crystal; space group; case; theory; remark; result
Mo(110), with half a layer of O in threefold hollows (2×1); -; "Si atom (in F3Si; bonded to 3 F, and to O of the surface) of reacted SiF4 (split into F3Si (on O) and F (on Mo)), coverage 0.89 per nm²"; RPBE ΔSCF on r2SCAN+rVV10 geometries; "not checked against measurements; other products may be lower"; ΔBE(Si 2p3/2) vs. Si bonded to 4 F in gas-phase SiF4, after adding the work function Φ of the adsorbate-free surface -2.72 eV
amorphous 2:1:1 indium-gallium-zinc oxide; -; "O atom (bonded to 1 Ga and 2 Zn; 3.48 Å from the defect) at interstitial H (charge +1; as a hydroxyl; nearest metals Zn at 2.4 Å, Ga at 2.5 Å, In at 2.7 Å, Zn at 2.8 Å and Ga at 3.1 Å)"; LAK on r2SCAN geometries; "such values missed their lab check; a learned potential made the glass"; ¹⁷O QCC (C_Q) 4.13 MHz
Al0.75Sc0.25N (wurtzite), O content 6.25% of anion sites, compensating cation vacancies 2.08% of cation sites; -; (0001) film, -2% biaxial strain, one Al35Sc12N45O3 SQS; r2SCAN+rVV10; -; "mean net Bader charge of Al 2.50 e; mean net Bader charge of Sc 1.89 e; mean net Bader charge of N -2.34 e; mean net Bader charge of O -1.59 e"
TiN; Fm-3m; free-standing 0.49 nm diameter [110] nanowire, 6 atoms per repeat, as Ti3N3; RPBE on rescaled r2SCAN geometries; -; DOS at EF 0.481 states/(eV atom)
H/Si(110) surface, H-covered everywhere but the reaction site; -; reaction F* + H* → HF(g) (recombinative desorption) at two bonded surface atoms (Si-F and Si-H), 1.25 nm² surface cell; transition-state theory on HSE06-D3(BJ)//r2SCAN+rVV10; "r2SCAN+rVV10 missed its lab check on barriers; the products lie above the transition state"; "decadic logarithm of the kinetic constant for passing over the barrier, k in s⁻¹, at 400 °C -8.9; decadic logarithm of the kinetic constant for passing over the barrier, k in s⁻¹, at 600 °C -3.8; decadic logarithm of the kinetic constant for passing over the barrier, k in s⁻¹, at 800 °C -0.6; decadic logarithm of the kinetic constant for passing over the barrier, k in s⁻¹, at 1000 °C 1.6"
zinc-blende GaAs; F-43m; Ni at the Ga position, defect charge -1, spin moment 2 μB, concentration 1·10²⁰ cm⁻³, neglecting scattering by free electrons and holes; PBEsol (partly with r2SCAN force constants) + T-matrix and Boltzmann transport; "the same calculation in r2SCAN missed its lab check on dopants that give free carriers; the defect's scattering is probably a little low; leaves out scattering by the defect's spin or reorientation; from a small supercell, whose images affect the defect strongly; sensitive to a small gap between the defect's levels"; "average rate of phonon scattering by defects at 0.5 THz 0.52 ns⁻¹; average rate of phonon scattering by defects at 1 THz 46 ns⁻¹; average rate of phonon scattering by defects at 1.5 THz 86 ns⁻¹; average rate of phonon scattering by defects at 2 THz 40 ns⁻¹; average rate of phonon scattering by defects at 3 THz 33 ns⁻¹; average rate of phonon scattering by defects at 4 THz 4.6 ns⁻¹"
gaseous Ni(CO)2(NH3)⁺; -; doublet, cation of: amminedicarbonylnickel; ωB97X-D3(BJ); -; "net atomic charge of nickel in the Hirshfeld scheme 0.25 e; min. signed Hirshfeld charge on one CO ligand 0.18 e; highest Hirshfeld charge on any carbonyl ligand 0.20 e; Hirshfeld ligand charge q(NH₃) 0.36 e; Hirshfeld spin density on Ni 0.92; min. Hirshfeld spin on one CO ligand 0.02"
perovskite SrTiO3 with 2 interstitial H and 1 Sr vacancy in 4 formula units; -; lowest arrangement found, stress-free, space group Cm, pseudocubic axes a ≤ b ≤ c, single domain at 0 K and fixed strain; r2SCAN+rVV10 with its own Born charges and ε∞; "this method missed its lab check; functionals disagree over twofold along one direction; the cell is polar, so this may be a frozen ferroelectric's response; omits the quantum motion that keeps real SrTiO3 non-polar"; "εs along a 105; static permittivity in the b direction 30.8; c-axis static κ 29.1"